Calculated properties

Formula	Functional	Remark	TS Pt···C distance (bond cleavage) [Å]	Absolute value of the transition-state imaginary frequency, frozen slab [cm^-1]	net adsorbate charge at the transition state from Bader analysis [e]	Zero-point energy correction to the forward activation energy [eV]
reaction Pt(CH$_{2}$CHCH$_{2}$)(CH$_{2}$CHCH)* → Pt(CH$_{2}$CHCH$_{2}$)* + CH$_{2}$CHCH* on Si-terminated PtSi(011) (axes b < a < c)	rev-vdW-DF2	the barrier may be far too high, as the path may not begin at the reactant's lowest pose; DFT didn't follow the whole path	2.32	87	-1.79	-0.04